{"compound": "HZO", "space_group": "Pc, No. 7", "system": "Sr_Hf defect, polar orthorhombic phase, Hf and Zr in alternate (001) planes, charge -2, atom: O with 1 Zr at 1.99 Å, 1 Hf at 2.01 Å and 1 Sr at 2.26 Å, 2.3 Å from the defect", "method": "r²SCAN ΔSCF", "remark": "such values missed their lab check", "O 1s BE shift referenced to the same crystallographic site in the pristine host [eV]": -0.78, "O 1s binding energy minus its site-averaged value in the defect-free lattice [eV]": -1.00, "O 1s initial-state CLS vs. the equivalent site in defect-free bulk [eV]": -0.83, "final-state relaxation contribution to the O 1s BE shift from the perfect-lattice value at the same site [eV]": 0.05}
{"compound": "atomistic model 3 of SiO2 on the (001) surface of silicon", "system": "O atom (bonded to 2 Si at 1.62 to 1.65 Å with an angle of 149°; 1.6 Å from the defect's centre; 0.3 Å into the Si from the interface) at a regular Si-Si bond with added 2 F (charge 0; 0.6 Å into the Si from the interface) in a stack", "method": "PBEsol ΔSCF on HSE06 geometries", "remark": "atoms' shifts narrowly missed their lab check; one small model of the interface; atoms move off their sites", "O 1s core-level shift relative to the same atom in the defect-free structure [eV]": 0.48, "O 1s binding-energy shift excluding final-state screening, vs. the same atom with no defect [eV]": 0.20, "final-state component of the O 1s CLS vs. the same atom in the defect-free cell [eV]": 0.28}
{"compound": "a-InGaZnO (In:Ga:Zn = 5:1:3)", "system": "O atom (neighbours Zn at 1.84 Å (which has 4 O), In at 2.07 Å (5 O), In at 2.12 Å (5 O); 3.06 Å from the defect) at an O vacancy holding one H (charge +1; as H on metal; the missing O was bonded to 3 In and 1 Zn; nearest metals In at 1.9 Å, In at 2.5 Å, In at 2.5 Å, Zn at 2.6 Å and In at 3.3 Å)", "method": "HSE06 ΔSCF on r²SCAN geometries", "remark": "not checked against measurements; a learned potential made the glass; includes a lasting rearrangement of the glass; without the cell's charged background, about 0.2 eV higher per unit of positive charge", "O 1s core-level shift (CLS) from the mean O binding energy in the pristine film [eV]": -0.75}
{"compound": "amorphous form of InGaZnO4", "system": "O atom (of a hydroxyl; neighbours Ga at 1.84 Å (which has 4 O), In at 2.12 Å (5 O); H at 1.042 Å; 1.04 Å from the defect) at interstitial H (charge +1; as a hydroxyl; nearest metals Ga at 2.3 Å, In at 2.7 Å, In at 2.8 Å, Ga at 2.8 Å and In at 3.0 Å)", "method": "r²SCAN ΔSCF", "remark": "a learned potential made the glass; without the cell's charged background, about 0.2 eV higher per unit of positive charge", "O 1s core-level shift (CLS) from the mean O binding energy in the pristine film [eV]": 1.31}
{"compound": "amorphous SiO2 on amorphous InGaZnO4", "system": "O atom (bonded to 1 H at 1.00 Å, 1 Si at 1.68 Å and 1 Ga at 2.15 Å; bonded to the added H; 0.6 Å into the amorphous InGaZnO4 from the interface) at interstitial H (charge +1; at the interface) in a stack", "method": "HSE06 ΔSCF", "remark": "atoms' shifts narrowly missed their lab check; one small model of the interface; includes a wider rearrangement of the stack", "O 1s core-level shift relative to the same atom in the defect-free structure [eV]": 1.39}
{"compound": "a-Al2O3/a-In3GaZn2O8 stack", "system": "O atom (bonded to 1 H at 0.98 Å, 1 Zn at 1.97 Å and 1 In at 2.14 Å; bonded to the added H; 1.7 Å into the amorphous In3GaZn2O8 from the interface) at an O vacancy with added 2 H (charge +2; 2.0 Å into the amorphous In3GaZn2O8 from the interface) in a stack", "method": "PBEsol ΔSCF on HSE06 geometries", "remark": "atoms' shifts narrowly missed their lab check; one small model of the interface; includes a wider rearrangement of the stack; the passivant doesn't stay bonded at the defect", "O 1s core-level shift relative to the same atom in the defect-free structure [eV]": 1.71, "O 1s binding-energy shift excluding final-state screening, vs. the same atom with no defect [eV]": 1.07, "final-state component of the O 1s CLS vs. the same atom in the defect-free cell [eV]": 0.64}
{"compound": "a-InGaZnO (In:Ga:Zn = 3:1:2)", "system": "hydroxyl's O at an O vacancy holding two H (charge +2)", "method": "LAK ΔSCF on r²SCAN geometries", "remark": "a learned potential made the glass; without the cell's charged background, about 0.2 eV higher per unit of positive charge; some sites include a lasting rearrangement of the glass", "mean O 1s core-level binding-energy shift over 5 sites (relative to the O mean in the defect-free film) [eV]": 1.56, "lowest O 1s core-level shift among 5 sites, relative to the mean O 1s binding energy of the defect-free film [eV]": 1.31, "O 1s chemical shift with respect to the average O 1s binding energy in the defect-free film, highest of 5 sites [eV]": 2.25}
{"compound": "α-cristobalite SiO2(101) surface with 4.9 single silanol groups per nm²", "system": "O atom (in C4H11O3Si; bonded to H and Si; accepting an H bond from O) of the adsorbed product of the step O-Si(OEt)3* + H2O → O-Si(OH)(OEt)2* + EtOH (earlier: Si(OEt)4 binds at O-H and loses OEt as EtOH), adsorbate coverage of 0.61 per nm²", "method": "HSE06 ΔSCF on r²SCAN+rVV10 geometries", "remark": "not checked against measurements; the product may have lower forms", "ΔBE(O 1s) vs. gas-phase H2O (reference O bonded to 2 H) [eV]": -1.07}
{"compound": "Al2SiO5 on GaN(0001)", "system": "O atom (bonded to 3 Al at 1.74 to 1.94 Å; 1.3 Å into the amorphous Al2SiO5 from the interface at the N face (000-1) of GaN) in a stack", "method": "PBEsol ΔSCF on HSE06 geometries", "remark": "atoms' shifts narrowly missed their lab check; one small model of the interface", "O 1s core-electron binding energy shift (ΔCEBE), with the a-Al2SiO5 interior average set to zero [eV]": -0.11, "O 1s binding-energy shift in the initial-state approximation, referenced to the mean line inside the amorphous Al2SiO5 layer [eV]": 0.25, "total minus initial-state O 1s core-level shift (both relative to the mean line inside the amorphous Al2SiO5) [eV]": -0.36}
{"compound": "amorphous In-Ga-Zn oxide (In:Ga:Zn = 2:2:1)", "system": "O atom (of a hydroxyl; neighbours Zn at 1.99 Å (which has 4 O), Ga at 2.05 Å (5 O), In at 2.24 Å (4 O); H at 0.977 Å; 0.98 Å from the defect) at interstitial H (charge -1; as a hydroxyl; nearest metals Ga at 2.3 Å, In at 2.4 Å, In at 2.4 Å, Zn at 2.5 Å and Ga at 2.5 Å)", "method": "HSE06 ΔSCF on r²SCAN geometries", "remark": "a learned potential made the glass; it may ionize in a larger cell; metals trap two of the electrons, and in HSE06 such forms are almost never as stable as charge +1; without the cell's charged background, about 0.2 eV higher per unit of positive charge", "O 1s core-level shift (CLS) from the mean O binding energy in the pristine film [eV]": 0.93}
{"compound": "a-InGaZnO (In:Ga:Zn = 1:1:2)", "system": "O atom (neighbours Zn at 1.95 Å (which has 4 O), Zn at 2.02 Å (4 O), In at 2.10 Å (6 O), In at 2.19 Å (4 O); 3.03 Å from the defect) at interstitial H (charge -1; as H on metal; nearest metals Zn at 1.7 Å, In at 1.9 Å, Zn at 2.7 Å, Ga at 2.9 Å and Zn at 3.4 Å)", "method": "r²SCAN ΔSCF", "remark": "not checked against measurements; a learned potential made the glass; usually not the lowest form at this charge; includes a lasting rearrangement of the glass; without the cell's charged background, about 0.2 eV higher per unit of positive charge", "O 1s core-level shift (CLS) from the mean O binding energy in the pristine film [eV]": -0.32}
{"compound": "amorphous In-Ga-Zn oxide (In:Ga:Zn = 1:3:6)", "system": "O atom (neighbours Ga at 1.80 Å (which has 3 O), Ga at 1.85 Å (3 O), Zn at 2.03 Å (4 O); 2.58 Å from the defect) at an O vacancy holding one H (charge -1; as H on metal; the missing O was bonded to 1 Ga and 3 Zn; nearest metals Ga at 1.8 Å, Zn at 1.9 Å, Zn at 2.2 Å, Zn at 2.6 Å and Zn at 3.3 Å)", "method": "r²SCAN ΔSCF", "remark": "not checked against measurements; a learned potential made the glass; metals trap two of the electrons, and in HSE06 such forms are almost never as stable as charge +1; without the cell's charged background, about 0.2 eV higher per unit of positive charge", "O 1s core-level shift (CLS) from the mean O binding energy in the pristine film [eV]": 0.18}
{"compound": "amorphous indium-gallium oxide (1:1 In:Ga)", "system": "O atom (neighbours Ga at 1.82 Å (which has 4 O), In at 2.03 Å (6 O), In at 2.16 Å (6 O)), pristine structure from quench run 4", "method": "LAK ΔSCF on r²SCAN geometries", "remark": "not checked against measurements; a learned potential made the glass", "O 1s core-level shift (CLS) from the mean O binding energy in the pristine film [eV]": -0.07}
{"compound": "a-InGaZnO (In:Ga:Zn = 10:1:1)", "system": "O atom (neighbours In at 2.11 Å (which has 5 O), In at 2.15 Å (5 O), In at 2.18 Å (6 O), In at 2.35 Å (6 O)), pristine structure from quench run 4", "method": "HSE06 ΔSCF on r²SCAN geometries", "remark": "not checked against measurements; a learned potential made the glass", "O 1s core-level shift (CLS) from the mean O binding energy in the pristine film [eV]": -0.38}
{"compound": "amorphous Si3N4 with 4.3 NH2 and 4.3 NH per nm²", "system": "O atom (in C7H6O; bonded to C, and to Si of the surface) of reacted benzaldehyde (inserted into a surface Si-N bond), coverage 0.86 per nm²", "method": "r²SCAN ΔSCF on r²SCAN+rVV10 geometries", "remark": "not checked against measurements; one small patch, and a learned potential made the glass; the surface is metastable, as it has a lower form; other products may be lower", "core-level O 1s binding-energy shift (relative to O bonded to C in gaseous benzaldehyde) [eV]": -0.88, "initial-state part of the O 1s shift (relative to O bonded to C in gaseous benzaldehyde) [eV]": 0.08, "final-state (screening) part of the O 1s shift (relative to O bonded to C in gaseous benzaldehyde) [eV]": -0.96}
{"compound": "orthorhombic Hf0.5Zr0.5O2(100) film on an amorphous Al2O3 substrate", "system": "O atom (bonded to 2 Al at 1.79 to 1.92 Å and 1 Zr at 2.22 Å; 1.0 Å into the amorphous Al2O3 from the interface) in a stack", "method": "HSE06 ΔSCF", "remark": "atoms' shifts narrowly missed their lab check; one small model of the interface; the alloy is an ordered stand-in; includes this model's interface dipole", "ΔBE(O 1s) vs. the o-Hf0.5Zr0.5O2 interior mean [eV]": 0.06}